MoO2Cl2 adsorbed on a full inhibitor layer of acetic acid (bound by AcOH + OH* → C2H3O2* + H2O; 0.7 per nm²) on methylated a-SiO2 slab modeling SiOCH, bearing 2.8 Si-CH3 groups and 1.4 OH groups per nm² (1.45 nm² surface unit cell) was studied in rev-vdW-DF2//r²SCAN+rVV10 (remark: not checked against measurements; one patch of a glass that a learned potential made; the slab may have a lower form), where its molecular adsorption energy (negative if bound) equals -0.43 eV.

Tetrakis(dimethylamido)molybdenum adsorbed on a full inhibitor layer of acetylacetone (enol) (bound by Hacac + NH2* → C5H7O2* + NH3; 3.4 per nm²) on amorphous Si3N4 with 4.3×10¹⁴ cm⁻² NH2 and 4.3×10¹⁴ cm⁻² NH (1.16 nm² surface unit cell) was studied in HSE06-D3(BJ)//r²SCAN+rVV10 (remark: not checked against measurements; one patch of a glass that a learned potential made; the slab has a lower form), where its molecular adsorption energy (negative if bound) equals -0.54 eV.

Within rev-vdW-DF2//r²SCAN+rVV10, AlCl3 adsorbed on a full inhibitor layer of (dimethylamino)trimethylsilane (bound by SiMe3(NMe2) → SiC5H14N* + ½ H2; 2.0 per nm²) on clean W(110) (1.48 nm² surface unit cell) (remark: not checked against measurements) is found to have a molecular adsorption energy (negative if bound) of -1.26 eV.

MoO2Cl2 adsorbed on a full inhibitor layer of bis(dimethylamino)dimethylsilane (bound by SiMe2(NMe2)2 → SiC6H17N2* + ½ H2; 1.9 per nm²), less one molecule per cell, on bare Ru(0001) (1.57 nm² cell) was studied in rev-vdW-DF2//r²SCAN+rVV10 (remark: not checked against measurements), where its molecular adsorption energy (negative if bound) equals -3.08 eV.